Compound & Space group & System & Method & Largest lasting moment of a d shell in the paramagnet [μB] & Largest instantaneous moment of a d shell [μB] & Mass enhancement of the quasiparticles \\
\hline
Hf2CrMn3 & R-3m & +0.75% uniaxial strain along [1-100] & PBEsol+DMFT & 1.221 & 2.421 & 2.286 \\